{"formula": "La2Pd2AsP", "sg": "P-6m2", "xc": "DFT-r2SCAN", "reflectance at 450 nm [%]": 38, "reflectance at 550 nm [%]": 47, "reflectance at 633 nm [%]": 50, "reflectance at 650 nm [%]": 51}
{"formula": "NiRu4P3", "sg": "P6_3mc", "xc": "DFT-r2SCAN", "reflectance at 450 nm [%]": 48, "reflectance at 550 nm [%]": 48, "reflectance at 633 nm [%]": 49, "reflectance at 650 nm [%]": 50}